Computed values

## Sr2Ca2P2S (space group I4/mmm, #139)
DFT (LDA) results
average volume per atom: 27.4 Å³/atom

## Li4SrBi2 (space group R-3m, #166)
DFT-r2SCAN results
average volume per atom: 24.5 Å³/atom